First-principles data

Calculations on ZrVP (#139) with DFT-HSE06 yield a formation energy per atom of -1.3 eV per atom.

Calculations on InGeSb (#8) (lattice parameters set to InGeBi values) with SevenNet-0 (machine-learned potential) (remark: doubtful: it relaxed to a cell whose proportions differ from the given one's by over 8%) yield a min. optical phonon freq. at Γ (imag. as negative) of 41.36 cm^-1.

Calculations on LiO8 (#5) with DFT-r2SCAN yield a DOS within ~0.2 eV of E_F of 0.288 states/eV per atom.

Calculations on Ni2AgIn3 (#65) with DFT-PBEsol yield a polycrystalline longitudinal sound velocity of 4.329 km/s, a speed of sound (shear waves, polycrystal) of 2.238 km/s and a Debye temperature from elastic constants of 282.8 K.

Calculations on SrPdSn2Si (#107) with PET-OMat-S (machine-learned potential) yield a C44 of 31.71 GPa, a ν (Hill average) of 0.335, a polycrystalline longitudinal sound velocity of 3.823 km/s, a speed of sound (shear waves, polycrystal) of 1.903 km/s and a Debye temperature from elastic constants of 220.4 K.

With r2SCAN+rVV10, we obtain for HfCoGe2 (#129) (ε_biax = +4.5% in the (110) plane, all other strains zero) a DOS within ~0.2 eV of E_F of 0.469 states/eV per atom, an energy difference ΔE with respect to the unstrained lattice of 62.02 meV per atom and an average in-plane normal stress (+ tensile, − compressive) of 12.76 GPa.

Calculations on MgY2Rh2 (#71) with DFT-r2SCAN yield a longest center-to-vertex distance in the Rh coordination polyhedron of 3.223 Å.

Calculations on CuZnHgBS4 (#82) with DFT-PBEsol yield a bulk modulus K of 92 GPa.